Simulation summary

A (001) slab of CaI2 (calcium diiodide) [Pnnm, orthorhombic] (6.8 Å film) was studied in HSE06@PBE, where its calculated smallest direct gap equals 4.510 eV. Ga-site Sn (SnGa) in GaAlNP [Pmm2, orthorhombic] (1 in 8) was studied in r2SCAN meta-GGA (remark: doubtful: it includes the strain energy of another functional's geometry), where its substitution energy equals 1.50 eV. IrPt [P4/mmm, tetragonal] was studied in PW91, where its volume equals 15.2 Å³ per atom. A (001) slab of RbF (rubidium fluoride) [Fm-3m, cubic] (10.9 Å film) was studied in DFT-LDA, where its ionization energy equals 6.06 eV. the YGa2(11-20) surface [P6/mmm, hexagonal] (6.4 Å film) was studied in DFT (PBE), where its mean distance to the nearest neighbour equals 2.747 Å, its distance between the film's outermost nuclei equals 4.663 Å and its shortest distance between two atoms equals 2.553 Å. the WGeSi(110) surface [I4mm, tetragonal] (11.6 Å film) was studied in revPBE, where its density of states within about 0.2 eV of the Fermi level equals 0.609 states/eV per atom. Within HSE06 hybrid DFT, a (10-10)-cut slab of Li3LaBi2 (about 12 Å thick, with In for the outermost Li) is found to have a calculated band gap of 0.00 eV. Within HSE06@PBE, CaBaS2 [R-3m, rhombohedral] is found to have a calculated smallest direct gap of 3.503 eV.